Simulation summary

N-vacancy defect near the interface between SiO2 and GaN(1-100), 1.8 Å into the GaN from interface 2, at a site bonded to 4 Ga
functional: HISS
remark: one site in one model; the defect moves or rebonds away from this site; the same calculation in HSE06 missed its lab check
U_eff = E(q+1) + E(q−1) − 2E(q) at q = 0: -1.06 eV

O-vacancy defect near the interface between Al2O3 and GaN(0001), 2.9 Å into the amorphous Al2O3 from interface 2, the N face, (000-1), of GaN against Al2O3, at a site bonded to 3 Al
functional: hybrid DFT (HSE06)
remark: one site in one model; includes a wider rearrangement of the stack; a lower structure may be missing; this method missed its lab check
U_eff = E(q+1) + E(q−1) − 2E(q) at q = +1: -0.71 eV

interstitial H near the interface of SiO2 on Si0.75Ge0.25(110) strained to Si, 8.5 Å into the Si0.75Ge0.25 from interface 2, bonded to 2 Si at charge +1, bonded to 1 Si at charge -1
functional: hybrid DFT (HSE06)
remark: one site in one model; this method missed its lab check
U_eff = E(q+1) + E(q−1) − 2E(q) at q = 0: -0.48 eV

substitutional N at the O site in a-InGaZnO with In:Ga:Zn = 2:1:2, at an O site originally bonded to Zn at 1.97 Å, In at 2.04 Å, In at 2.09 Å
functional: DD-PBE0
remark: a learned potential made the glass; not checked against measurements, and a related check on crystals missed; a single hole may be bound too weakly; one site in one model
correlation energy U: 0.80 eV

interstitial C near the interface of SiO2 on 4H-SiC(11-20), 2.2 Å into the amorphous SiO2 from interface 1, bonded to 1 O + 1 Si at charge +2, bonded to 1 O + 2 Si at charge -2
functional: HISS
remark: one site in one model; includes a wider rearrangement of the stack; the same calculation in HSE06 missed its lab check
U_eff = E(q+1) + E(q−1) − 2E(q) at q = 0: 3.35 eV

N on O's site in amorphous In-Ga-Zn oxide (In:Ga:Zn = 4:1:1), at an O site originally bonded to In at 2.11 Å, In at 2.11 Å, In at 2.11 Å
functional: HSE06 (relaxed in HSE06)
remark: a learned potential made the glass; not checked against measurements, and a related check on crystals missed; one site in one model; may include the glass's own relaxation
correlation energy U: 0.42 eV

interstitial O2 in amorphous In-Zn-O (In:Zn = 1:2), at a site beside a void where it rests at charge 0 as a triplet O2 molecule, with O bonded to no metal, and O bonded to Zn at 2.34 Å, Zn at 2.44 Å
functional: hybrid DFT (HSE06)
remark: a learned potential made the glass; not checked against measurements, and a related check on crystals missed; one site in one model; includes a lasting rearrangement of the glass
correlation energy U: 0.43 eV

self-trapped holes (a peroxide at charge +2) in amorphous In-Ga oxide (In:Ga = 1:2), on atoms within a few Å of an O site at the top of the valence band, originally bonded to Ga at 1.84 Å, Ga at 1.87 Å, Ga at 1.89 Å
functional: DD-PBE0
remark: a learned potential made the glass; not checked against measurements, and a related check on crystals missed; a single hole may be bound too weakly; one site in one model
correlation energy U: -1.07 eV

peroxide defect formed by hole self-trapping (charge state +2) in amorphous In-Ga-Zn-O (In:Ga:Zn = 1:2:1), on atoms within a few Å of an O site at the top of the valence band, originally bonded to Ga at 1.78 Å, Zn at 1.96 Å, In at 2.02 Å
functional: hybrid DFT (HSE06)
remark: a learned potential made the glass; not checked against measurements, and a related check on crystals missed; a single hole may be bound too weakly; one site in one model; includes a lasting rearrangement of the glass
correlation energy U: -0.68 eV

near-interface Si vacancy in Si4O5N2/Si(001), 1.8 Å into the Si from interface 2, at a site bonded to 4 Si
functional: hybrid DFT (HSE06)
remark: one site in one model; includes a wider rearrangement of the stack; not converged with the cell's size; this method missed its lab check
U_eff = E(q+1) + E(q−1) − 2E(q) at q = +1: -0.04 eV
U_eff = E(q+1) + E(q−1) − 2E(q) at q = 0: 1.03 eV
U_eff = E(q+1) + E(q−1) − 2E(q) at q = -1: 0.39 eV

interstitial O2 in amorphous InGaZnO_x (In:Ga:Zn = 5:1:6), at a site beside a void where it rests at charge 0 as a triplet O2 molecule, with O bonded to no metal, and O bonded to no metal
functional: HISS
remark: a learned potential made the glass; not checked against measurements, and a related check on crystals missed; one site in one model; includes a lasting rearrangement of the glass
correlation energy U: 0.61 eV

an As vacancy near the interface of Al2O3 on cation-terminated In0.5Ga0.5As(001), 1.9 Å into the In0.5Ga0.5As from interface 2, the lower cation-terminated (001) face of In0.5Ga0.5As against Al2O3, at a site bonded to 2 Ga + 2 In
functional: DFT (r2SCAN)
remark: one site in one model; includes a wider rearrangement of the stack; the defect moves or rebonds away from this site; the same calculation in HSE06 missed its lab check
U_eff = E(q+1) + E(q−1) − 2E(q) at q = +2: -0.58 eV
U_eff = E(q+1) + E(q−1) − 2E(q) at q = +1: 0.96 eV

O2 interstitial in amorphous InGaZnO4 with a low mass density of 5.53 g cm⁻³, at a site beside a void where it rests at charge 0 as a triplet O2 molecule, with O bonded to no metal, and O bonded to no metal
functional: HISS
remark: a learned potential made the glass; not checked against measurements, and a related check on crystals missed; one site in one model; includes a lasting rearrangement of the glass
correlation energy U: 0.05 eV

near-interface Si vacancy in HfO2/Si(001), 3.1 Å into the Si from interface 1, the upper (001) face of Si against HfO2, at a site bonded to 4 Si
functional: DFT (r2SCAN)
remark: one site in one model; includes a wider rearrangement of the stack; the same calculation in HSE06 missed its lab check
U_eff = E(q+1) + E(q−1) − 2E(q) at q = -1: -0.04 eV

oxygen vacancy near the a-Al2O3/a-SiO2 interface, 2.1 Å into the amorphous Al2O3 from interface 2, at a site bonded to 3 Al
functional: TASK
remark: one site in one model; the same calculation in HSE06 missed its lab check
U_eff = E(q+1) + E(q−1) − 2E(q) at q = -1: 0.08 eV

hydrogen at an interstitial site near the junction of orthorhombic-phase Hf0.5Zr0.5O2(100) and amorphous Al2O3, 2.5 Å into the amorphous Al2O3 from interface 2, bonded to 1 O at charge +1, bonded to 2 Al at charge -1
functional: DFT (r2SCAN)
remark: one site in one model; the same calculation in HSE06 missed its lab check
U_eff = E(q+1) + E(q−1) − 2E(q) at q = 0: -4.02 eV

interstitial O in amorphous In-Zn oxide (In:Zn = 1:1), at a site where it rests at charge 0 as a peroxide ion, with O bonded to Zn at 1.99 Å, Zn at 2.16 Å, In at 2.21 Å, and O bonded to Zn at 2.12 Å, Zn at 2.19 Å, In at 2.30 Å
functional: hybrid DFT (HSE06)
remark: a learned potential made the glass; not checked against measurements, and a related check on crystals missed; a single hole may be bound too weakly; one site in one model
correlation energy U: -0.62 eV

peroxide defect formed by hole self-trapping (charge state +2) in amorphous In-Ga-Zn-O (In:Ga:Zn = 1:3:6), on atoms within a few Å of an O site at the top of the valence band, originally bonded to Ga at 1.87 Å, Zn at 1.94 Å, Zn at 1.95 Å, Zn at 2.24 Å
functional: DD-PBE0
remark: a learned potential made the glass; not checked against measurements, and a related check on crystals missed; a single hole may be bound too weakly; one site in one model
correlation energy U: -0.85 eV

oxygen interstitial (O_i) in amorphous Ga-Zn oxide with Ga:Zn = 2:1, at a site where it rests at charge 0 as a peroxide ion, with O bonded to Ga at 1.90 Å, Zn at 2.15 Å, Zn at 2.31 Å, and O bonded to Zn at 2.01 Å, Zn at 2.04 Å
functional: DD-PBE0
remark: a learned potential made the glass; not checked against measurements, and a related check on crystals missed; a single hole may be bound too weakly; one site in one model
correlation energy U: -0.21 eV

an interstitial O2 molecule in amorphous In-Ga-Zn oxide (In:Ga:Zn = 1:4:1), at a site beside a void where it rests at charge 0 as a triplet O2 molecule, with O bonded to no metal, and O bonded to In at 2.62 Å
functional: hybrid DFT (HSE06)
remark: a learned potential made the glass; not checked against measurements, and a related check on crystals missed; one site in one model; includes a lasting rearrangement of the glass
correlation energy U: 0.44 eV

extra H atom at an interstitial site near the amorphous Hf0.5Zr0.5O2/amorphous SiO2 interface, 4.5 Å into the amorphous Hf0.5Zr0.5O2 from interface 1, bonded to 1 O at charge +2, bonded to 1 Hf + 1 Zr at charge -2
functional: TASK
remark: one site in one model; the H stays a proton, with its electrons on the stack's own atoms; its depth differs with its charge; the same calculation in HSE06 missed its lab check
U_eff = E(q+1) + E(q−1) − 2E(q) at q = 0: -2.90 eV
U_eff = E(q+1) + E(q−1) − 2E(q) at q = -1: 2.59 eV

Ti_Hf near the a-HfO2/a-SiO2 interface, 0.4 Å into the amorphous HfO2 from interface 2, at a site bonded to 7 O
functional: HISS
remark: one site in one model; includes a wider rearrangement of the stack; not converged with the cell's size; the same calculation in HSE06 missed its lab check
U_eff = E(q+1) + E(q−1) − 2E(q) at q = -2: 0.35 eV
U_eff = E(q+1) + E(q−1) − 2E(q) at q = -3: 0.23 eV

a Si dangling bond (backed by three O) near the interface of SiO2 on Si(001) (model 2), 2.6 Å into the amorphous SiO2 from interface 1
functional: DFT (r2SCAN)
remark: one site in one model; its depth differs with its charge; the same calculation in HSE06 missed its lab check
U_eff = E(q+1) + E(q−1) − 2E(q) at q = 0: 1.59 eV

interstitial O2 in amorphous In-Ga-O (In:Ga = 1:1), at a site beside a void where it rests at charge 0 as a triplet O2 molecule, with O bonded to no metal, and O bonded to In at 2.44 Å
functional: DFT (r2SCAN)
remark: a learned potential made the glass; not checked against measurements, and a related check on crystals missed; one site in one model
correlation energy U: 0.39 eV

O_i in a-In-Ga-Zn-O (In:Ga:Zn = 1:3:2), at a site where it rests at charge 0 as a peroxide ion, with O bonded to Ga at 1.87 Å, Zn at 2.03 Å, and O bonded to Zn at 2.13 Å, In at 2.20 Å
functional: DD-PBE0
remark: a learned potential made the glass; not checked against measurements, and a related check on crystals missed; a single hole may be bound too weakly; one site in one model; includes a lasting rearrangement of the glass
correlation energy U: -0.82 eV

Si vacancy near the interface of coherently strained Si0.5Ge0.5 on a Si(001) substrate, 0.7 Å into the Si0.5Ge0.5 from interface 1, at a site bonded to 2 Ge + 2 Si
functional: TASK
remark: one site in one model; the same calculation in HSE06 missed its lab check
U_eff = E(q+1) + E(q−1) − 2E(q) at q = -1: 0.30 eV

peroxide defect formed by hole self-trapping (charge state +2) in amorphous In-Ga-Zn-O (In:Ga:Zn = 2:3:1), mean over sites at the top of the valence band
functional: HSE06 (relaxed in HSE06)
remark: a learned potential made the glass; not checked against measurements, and a related check on crystals missed
correlation energy U: -0.68 eV

near-interface Si vacancy in Si3N4/Si(001), 5.5 Å into the Si from interface 2, at a site bonded to 4 Si
functional: HISS
remark: one site in one model; the same calculation in HSE06 missed its lab check
U_eff = E(q+1) + E(q−1) − 2E(q) at q = -1: 0.33 eV

a Si dangling bond (backed by two N and one O) near the interface of Si2N2O on Si(001), 3.5 Å into the amorphous Si2N2O from interface 1
functional: DFT (r2SCAN)
remark: one site in one model; the same calculation in HSE06 missed its lab check
U_eff = E(q+1) + E(q−1) − 2E(q) at q = 0: 1.93 eV

V_O near the interfaces of a HfO2/SiO2 bilayer on Si(001), 4.5 Å into the amorphous HfO2 from interface 2, the first interface of SiO2 with HfO2, at a site bonded to 3 Hf
functional: TASK
remark: one site in one model; a nearby site is lower; a lower state of another sort isn't counted; not converged with the cell's size; a lower structure may be missing; the same calculation in HSE06 missed its lab check
U_eff = E(q+1) + E(q−1) − 2E(q) at q = +1: -0.52 eV

interstitial O in amorphous In-Ga-Zn oxide (In:Ga:Zn = 1:1:2), at a site where it rests at charge 0 as a peroxide ion, with O bonded to Zn at 2.01 Å, In at 2.17 Å, and O bonded to Zn at 1.97 Å, In at 2.29 Å
functional: DFT (r2SCAN)
remark: a learned potential made the glass; not checked against measurements, and a related check on crystals missed; a single hole may be bound too weakly; one site in one model; includes a lasting rearrangement of the glass
correlation energy U: -0.20 eV

substitutional N at the O site in a-InGaZnO with In:Ga:Zn = 2:2:1, at an O site originally bonded to In at 2.05 Å, In at 2.07 Å, In at 2.14 Å
functional: HISS
remark: a learned potential made the glass; not checked against measurements, and a related check on crystals missed; a single hole may be bound too weakly; one site in one model
correlation energy U: -0.04 eV